PbSiCSe (space group R3m), pressure: 2 GPa by GLLB-SC (remark: doubtful) → hole mass (harmonic mean over directions) 0.503 m_e
YSc₂In₂N₅ (space group Immm), +1.6% isotropic strain within the (001) plane by PBE (remark: doubtful) → hole mass (harmonic mean over directions) 0.263 m_e
GaBNAs (space group P-6m2) by r2SCAN+D3(BJ) → hole mass (harmonic mean over directions) 0.208 m_e
titanium orthosilicate (TiSiO₄) (space group F-43m) by r2SCAN (remark: doubtful) → hole mass (harmonic mean over directions) 1.649 m_e
LaLuTaNbO₈ (space group P2), -2% isotropic strain within the (010) plane by PBEsol → hole mass (harmonic mean over directions) 1.963 m_e, energy relative to the unstrained cell 10.70 meV/atom, mean in-plane stress, positive in tension -6.671 GPa
Na₂BiNbO₆ (space group R3) by PBE → hole mass (harmonic mean over directions) 3.676 m_e
Ba₃HfTi₂O₉ (space group Pmm2), +1.6% isotropic strain within the (001) plane by PBE (remark: doubtful) → hole mass (harmonic mean over directions) 1.313 m_e
GaBN₂ (space group P-4m2) by PBEsol → hole mass (harmonic mean over directions) 0.539 m_e, shear modulus (Hill average) 179.4 GPa, Young's modulus (Hill average) 439.0 GPa, elastic constant C11 529.8 GPa, elastic constant C12 60.91 GPa
SnGe2O6 (space group C222) by LDA (remark: doubtful) → hole mass (harmonic mean over directions) 3.394 m_e
Li₂TiWO₆ (space group R3) by PBE → hole mass (harmonic mean over directions) 1.945 m_e
ScInGa₂O₆ (space group P3m1), +1% isotropic strain within the (0001) plane by PBE (remark: doubtful) → hole mass (harmonic mean over directions) 0.646 m_e
PbVO3 (space group P4mm) by PBEsol (remark: doubtful: the gap is so narrow that the bands may be inverted) → hole mass (harmonic mean over directions) 3.960 m_e
PNb₂VO₁₀ (space group Pm) by r2SCAN → hole mass (harmonic mean over directions) 4.336 m_e
lithium tellurite (Li₂TeO₃) (space group Cc), -0.5% isotropic strain within the (100) plane by PBE (remark: doubtful) → hole mass (harmonic mean over directions) 2.011 m_e
Na2H3CO4F (space group P21/m), -1% biaxial strain in the (010) plane by PBE+D3(BJ) (remark: doubtful) → hole mass (harmonic mean over directions) 5.400 m_e
TiO2 (space group C2221) by PBE (remark: doubtful) → hole mass (harmonic mean over directions) 1.459 m_e [observed: TiO2 (anatase, I41/amd): hole mass 0.8 m_e]
PbAl2TiO6 (space group P4/mmm) by SCAN (remark: doubtful) → hole mass (harmonic mean over directions) 0.405 m_e
manganese(II) aluminate spinel (space group Fd-3m) by PBEsol (remark: doubtful) → hole mass (harmonic mean over directions) 4.106 m_e
WMoS3Se (space group P3m1) by r2SCAN+D3(BJ)-ATM → hole mass (harmonic mean over directions) 0.768 m_e
Ag₃Cu₅O₄ (space group Cm), +1.5% isotropic strain within the (001) plane by vdW-DF-cx (remark: doubtful: the gap is so narrow that the bands may be inverted) → hole mass (harmonic mean over directions) 1.136 m_e
Mg₂TlInH₆ (space group P4/mmm), (100) in-plane biaxial strain of +3.6%, no out-of-plane cell relaxation by PBE → hole mass (harmonic mean over directions) 0.407 m_e, energy relative to the unstrained cell 8.032 meV/atom, mean in-plane stress, positive in tension 2.748 GPa
Pb₂TiZrO₆ (space group Pmm2) by LDA (remark: doubtful) → hole mass (harmonic mean over directions) 0.488 m_e
24R-SiC (space group R3m), +3% biaxial strain in the (0001) plane, other dimensions held by GFN1-xTB (tight binding) → hole mass (harmonic mean over directions) 0.768 m_e [observed: unstrained SiC (α, hexagonal, P63mc): hole mass 1 m_e]
In₂AlN₃ (space group Immm) by WC → hole mass (harmonic mean over directions) 0.524 m_e
ordered Ga₀.₅Al₀.₅Sb (space group P3m1) by PBE (remark: doubtful: the gap is so narrow that the bands may be inverted) → hole mass (harmonic mean over directions) 0.060 m_e
NaZnVO₄ (space group Cmcm) by PBEsol (remark: doubtful) → hole mass (harmonic mean over directions) 2.907 m_e
SnSiC2 (space group P-4m2) by LDA → hole mass (harmonic mean over directions) 0.386 m_e
AlBP2 (space group Pm), +1% uniaxial strain along [001], other dimensions held by PBE → hole mass (harmonic mean over directions) 0.364 m_e, energy relative to the unstrained cell 1.125 meV/atom, uniaxial stress, positive in tension 2.456 GPa
Ga2AlN3 (space group Cc), -3% biaxial strain in the (001) plane, other dimensions held by vdW-DF-cx → hole mass (harmonic mean over directions) 0.519 m_e
GaAlO3 (space group Cm) by rev-vdW-DF2 → hole mass (harmonic mean over directions) 3.419 m_e
BaLaScO₄ (space group I4mm) by PBEsol → hole mass (harmonic mean over directions) 1.375 m_e
ordered Mg₀.₅Zn₀.₅O (space group Ima2), +1.5% strain applied along the [010] axis by vdW-DF-C09 → hole mass (harmonic mean over directions) 0.763 m_e, energy relative to the unstrained cell 0.722 meV/atom, uniaxial stress, positive in tension 1.304 GPa